Calculated properties

Crystal & Symmetry & System & Theory & Remark & Substitution energy E_sub [eV] \\
\hline
Al3PAs2 & #186 & point defect Si_As (site 1 of 2), on 1 of 16 sublattice sites & DFT (PBEsol) & doubtful & 2.01 \\
Ta8V & #139 & point defect Hf_Ta (14-fold site), on 1 of 24 sublattice sites & PET-OMAD-S (machine-learned potential) & - & 0.30 \\